| Compound | System | Method | Remark | Smallest H-acceptor separation among surface-donated O-H···N hydrogen bonds [angstrom] | Largest adsorption-induced change in N-O bond length [angstrom] |
|---|---|---|---|---|---|
| NO/amorphous SiO₂ adsorption system, dried surface with strained, exposed silicon and 1.4 free OH per nm² | intact molecule, surface coverage 0.69 nm^-2 | r²SCAN+rVV10 | one small patch, and a learned potential made the glass; the surface is metastable, as it has a lower form | 2.25 | -0.001 |